{"compound": "AlN3PSb3", "space_group": "No. 156", "method": "HSE06", "computed electronic band gap [eV]": 0.17}
{"compound": "Ca2AuZn2", "space_group": "Immm", "method": "r2SCAN+SOC", "DOS within ~0.2 eV of EF [states/eV per atom]": 0.570}
{"compound": "GeS2", "space_group": "Ibam", "system": "on the lattice of SiS2", "method": "LDA", "computed Eg (direct) [eV]": 1.832}
{"compound": "CdGe4Te5", "space_group": "I4/mmm", "system": "on the lattice of CdSn4Te5", "method": "PBEsol", "remark": "without LO-TO splitting", "maximum zone-center phonon frequency (no LO-TO splitting) [1/cm]": 135}